First-principles data

We ran hybrid DFT (HSE06) on ordered AlSb0.5As0.5 (P-42_1m, #113) (superlattice with a 2 + 2 repeat) and found that its median of the optical transition energies is 4.738 eV.